First-principles data

| formula | symmetry | method | enthalpy of formation [eV/atom] |
|---|---|---|---|
| trigonal InGaP₂ | P3m1 | HSE | -0.37 |
| Mg3LaZr2 | P4/mmm | r²SCAN | 0.05 |